DFT results

* aqueous half-reaction [VO2(OH)2]⁻ + H2O + H⁺ + e⁻ ⇌ [VO(OH)3(H2O)]⁻: PBE0-D3(BJ)/SMD//B3LYP-D4 with 12 explicit outer waters (remark: the method's mean absolute error on like measurements is 0.19 V) standard reduction potential E° versus the standard hydrogen electrode 0.40 V
* aqueous half-reaction [IrCl5(H2O)]⁻ + e⁻ ⇌ [IrCl5(H2O)]²⁻: r2SCAN-D4/SMD//B3LYP-D4 with no outer waters and a literature proton hydration energy (remark: the same calculation in ωB97M-V/SMD missed its lab check; the method's mean absolute error on like measurements is 0.26 V) standard reduction potential E° versus the standard hydrogen electrode 0.54 V
* the aqueous half-reaction [MoOF2(OH)3]²⁻ + H⁺ + e⁻ ⇌ [MoF2(OH)4]²⁻: ωB97M-V/C-PCM//B3LYP-D4 with no outer waters (remark: the same calculation in ωB97M-V/SMD missed its lab check) standard reduction potential E° versus the standard hydrogen electrode -0.31 V
* half-reaction [Pd(OH)3(H2O)3]⁺(aq) + 2 e⁻ → [Pd(OH)3(H2O)]⁻(aq) + 2 H2O: r2SCAN-D4/SMD//B3LYP-D4 with no outer waters and a literature proton hydration energy (remark: the same calculation in ωB97M-V/SMD missed its lab check; the method's mean absolute error on like measurements is 0.26 V) standard reduction potential E° versus the standard hydrogen electrode 0.78 V
* aqueous half-reaction [Ru(NH2OH)(H2O)5]³⁺ + e⁻ ⇌ [Ru(NH2OH)(H2O)5]²⁺, ligand, in any protonation state: hydroxylamine: ωB97M-V/C-PCM//B3LYP-D4 with no outer waters and a literature proton hydration energy (remark: the same calculation in ωB97M-V/SMD missed its lab check) standard reduction potential E° versus the standard hydrogen electrode 1.68 V
* the aqueous half-reaction [SnF3(OH)2(H2O)]⁻ + 2 H⁺ + 2 e⁻ ⇌ [SnF3]⁻ + 3 H2O: ωB97M-V/SMD//B3LYP-D4 with 12 explicit outer waters (remark: the method's mean absolute error on like measurements is 0.19 V) standard reduction potential E° versus the standard hydrogen electrode 0.15 V
* aqueous half-reaction [Ir(NH3)3(H2O)3]⁴⁺ + e⁻ ⇌ [Ir(NH3)3(H2O)3]³⁺: PBE0-D3(BJ)/SMD//B3LYP-D4 with no outer waters and a literature proton hydration energy (remark: the same calculation in ωB97M-V/SMD missed its lab check; the method's mean absolute error on like measurements is 0.38 V) standard reduction potential E° versus the standard hydrogen electrode 2.93 V
* aqueous half-reaction [Pd(OH)2(H2O)4]²⁺ + 2 e⁻ ⇌ [Pd(OH)2(H2O)2] + 2 H2O: ωB97M-V/C-PCM//B3LYP-D4 with no outer waters and a literature proton hydration energy (remark: the same calculation in ωB97M-V/SMD missed its lab check) standard reduction potential E° versus the standard hydrogen electrode 2.13 V
* aqueous half-reaction [RuO2(H2O)4]²⁺ + 2 H⁺ + 2 e⁻ ⇌ [RuO(H2O)5]²⁺: ωB97M-V/SMD//B3LYP-D4 with 12 explicit outer waters (remark: the method's mean absolute error on like measurements is 0.19 V) standard reduction potential E° versus the standard hydrogen electrode 1.70 V
* aqueous half-reaction [Cu(OH)(H2O)5]²⁺ + e⁻ ⇌ [Cu(OH)(H2O)5]⁺: ωB97M-V/SMD//B3LYP-D4 with no outer waters and a literature proton hydration energy (remark: this method missed its lab check; the method's mean absolute error on like measurements is 0.49 V; a ligand is largely a radical, so the oxidation state is only formal) standard reduction potential E° versus the standard hydrogen electrode 2.63 V
* aqueous half-reaction [RuO(H2O)5]²⁺ + H⁺ + e⁻ ⇌ [Ru(OH)(H2O)5]²⁺: r2SCAN-D4/SMD//B3LYP-D4 with no outer waters (remark: the same calculation in ωB97M-V/SMD missed its lab check; the method's mean absolute error on like measurements is 0.26 V) standard reduction potential E° versus the standard hydrogen electrode 0.68 V
* aqueous half-reaction [RuF3(OH)2(H2O)]⁻ + H⁺ + e⁻ ⇌ [RuF3(OH)(H2O)2]⁻: ωB97M-V/SMD//B3LYP-D4 with 12 explicit outer waters (remark: the method's mean absolute error on like measurements is 0.19 V) standard reduction potential E° versus the standard hydrogen electrode 0.98 V